DFT results

the RPA on the volume (on r2SCAN's orbitals) gives Li2Cr2[BO2(OH)]3(BO3) (P1) a V0 (RPA) of 8.49 Å^3/atom. r2SCAN+U+rVV10 predicts that rhombohedral CuScO2 has a density ρ of 4.61 g cm⁻³.